## Cd3HgSeTe3 (space group R3m), (11-20) surface, 11.3 Å film
PBEsol results
ionization potential: 5.21 eV

## tin monoxide (space group Pmn2_1), 2D form, 1 layer
rev-vdW-DF2 results
ionization potential: 5.59 eV
expt.: SnO (P4/nmm): ionisation energy 4.65 eV (film, p-type, measured in air, photoelectron spectroscopy in air)

## HfSSe (space group P3m1), sheet, 1 layer
LDA results
ionization potential: 5.88 eV

## BiSbSe3 (space group R3m), 2D form, 2 layers
rev-vdW-DF2 results
remark: doubtful
ionization potential: 5.60 eV

## GaAlN2 (space group P3m1), (11-20) surface, 4.8 Å film
HSE06@PBE results
ionization potential: 6.31 eV

## monoclinic gallium telluride, 2D form, 1 layer
PBE+D3 results
remark: doubtful: the k-mesh, or the interpolation on it, may be too coarse
ionization potential: 4.91 eV
expt.: GaTe (C2/m): ionisation energy 4.95 eV

## ordered Mg0.5Zn0.5O (space group R-3m), (11-20)-oriented surface, 9.0 Å film
PBE results
ionization potential: 4.88 eV

## BiSbSe2Te (space group R-3m), 2D form, 3 layers
PBEsol+D3 results
ionization potential: 5.34 eV

## ordered ZnS0.4Te0.6 (space group R3m), (11-20)-oriented surface, 6.1 Å film
r2SCAN results
ionization potential: 5.73 eV

## AgBiO2 (space group Pmc21), (110) surface, 3.5 Å film
PBE results
ionization potential: 3.94 eV

## WSSe (space group R3m), 2D form, 3 layers
PBE+D3(BJ) results
remark: doubtful
ionization potential: 3.57 eV

## MgCd3O4 (space group Cm), (010) surface, 8.9 Å film
PBE results
ionization potential: 5.76 eV

## SnPtS4 (space group P2/m), sheet, 3 layers
PBE+D3(BJ) results
ionization potential: 5.97 eV

## 3C-SiC (space group F-43m), (110) surface, 13.9 Å film, hydrogen-capped
vdW-DF results
ionization potential: 5.37 eV

## Al2GaAs3 (space group Imm2), (010)-oriented surface, 6.1 Å film
HSE06@PBE results
ionization potential: 5.58 eV

## thortveitite-type copper pyrophosphate, (110)-oriented surface, 5.2 Å film
r2SCAN results
ionization potential: 7.40 eV